DFT results

[BEEF-vdW on rescaled rev-vdW-DF2 geometries] chemisorbed atomic H layer on the Ru(10-11) surface, 10.6 H atoms/nm² (remark: the same calculation in rev-vdW-DF2 missed its lab check on pure metals): mean adsorption energy per H atom (H taken from gaseous ½ H2, negative if exothermic) = -0.40 eV